ordered CdS0.5Se0.5 (I41/amd) by HSE06 -> theoretical Eg 0.66 eV
KSmF4 (Pnma) by PBEsol -> theoretical Eg 0.00 eV
ScAsTe, film with its surfaces parallel to the (010) planes, about 8 Å thick, orientation given in the ordered crystal's axes, with antimony in place of the outermost arsenic by r2SCAN -> theoretical Eg 0.00 eV
NaAuSe2 (P21/c) by HSE06 -> theoretical Eg 1.68 eV
Ti2Fe3Sb2 (R3m), (11-20) slab, 4.2-Å-thick slab by HSE06 -> theoretical Eg 0.62 eV
Th2Pd2In (P4/mbm), (100) surface, 7.8 Å film by HSE06 -> theoretical Eg 0.00 eV
CoPdNi3 (Cm) by HSE06 -> theoretical Eg 0.00 eV
TaVGe (Imma) by HSE06 -> theoretical Eg 0.00 eV